{"compound": "BiPtTi₆(210) slab", "space_group": "Pm-3", "method": "r2SCAN meta-GGA", "E_surf [J/m^2]": 1.75}
{"compound": "Sc₃As₂S(10-13) slab", "space_group": "P-3m1", "method": "r2SCAN meta-GGA", "E_surf [J/m^2]": 0.85}